Task: estimate the r2SCAN meta-GGA result for a MoPAs(010) slab in Cmc2$_1$ (22.9 Å slab).
Answer: surface energy per unit area 1.1 J/m²

Q: What does optPBE-vdW give for a MgZn$_2$Te$_3$(010) slab in Cc (19.8 Å slab) (remark: doubtful: it includes the strain energy of another functional's geometry)?
A: The surface energy per unit area is 0.4 J/m².

Q: What does r2SCAN meta-GGA give for a LaAu$_2$GaSn(100) slab in P4/nmm (9.1 Å slab)?
A: The surface energy per unit area is 1.0 J/m².

Task: estimate the HSE06 hybrid DFT result for the (110) surface of SrCuGe in I41md (12.1 Å film) (remark: doubtful: it includes the strain energy of another functional's geometry).
Answer: surface energy per unit area 0.8 J/m²

Q: What does HSE12 give for a RuRh$_2$Pd(11-20) slab in R-3m (4.0 Å slab) (remark: doubtful: it includes the strain energy of another functional's geometry)?
A: The surface energy per unit area is 2.3 J/m².

Task: estimate the PET-OMAD-S (machine-learned potential) result for a gamma-FeSi$_2$(110) slab (9.4 Å slab).
Answer: surface energy per unit area 1.8 J/m²

Q: What does HSE06 hybrid DFT give for the (110) surface of SrSnO3 in Cmcm (6.1 Å film)?
A: The surface energy per unit area is 1.0 J/m².

Task: estimate the AM05 result for the (110) surface of HfPdCu in I4mm (9.5 Å film) (remark: doubtful: it includes the strain energy of another functional's geometry).
Answer: surface energy per unit area 1.9 J/m²

Task: estimate the r2SCAN meta-GGA result for a Ru$_3$PtGa$_4$(10-10) slab in R-3m (6.1 Å slab).
Answer: surface energy per unit area 2.1 J/m²

Q: What does HSE06 hybrid DFT give for a SrPdSb(11-20) slab in P6$_3$/mmc (4.5 Å slab) (remark: doubtful: it includes the strain energy of another functional's geometry)?
A: The surface energy per unit area is 0.8 J/m².

Task: estimate the SevenNet-l3i5 (machine-learned potential) result for a Zr$_2$Ni$_2$In(110) slab in Cmmm (7.5 Å slab).
Answer: surface energy per unit area 1.5 J/m²

Task: estimate the HSE06 hybrid DFT result for a Cs$_2$SnBr$_4$I$_2$(100) slab in I4/mmm (15.9 Å slab).
Answer: surface energy per unit area 0.1 J/m²

Task: estimate the DFT (PBEsol) result for a D019 Ni$_3$Sn(0001) slab (4.2 Å slab).
Answer: surface energy per unit area 1.6 J/m²

Task: estimate the PET-OMat-S (machine-learned potential) result for a LaNiRhSn$_2$(100) slab in P4/nmm (6.6 Å slab).
Answer: surface energy per unit area 1.0 J/m²

Q: What does HSE06 hybrid DFT give for a MgSc$_2$N(10-10) slab in P6$_3$/mmc (13.9 Å slab) (remark: doubtful: it includes the strain energy of another functional's geometry)?
A: The surface energy per unit area is 1.4 J/m².

Task: estimate the r²SCAN+D3(BJ) result for a Ca$_5$As$_4$P$_4$(010) slab in C2/m (12.1 Å slab).
Answer: surface energy per unit area 0.8 J/m²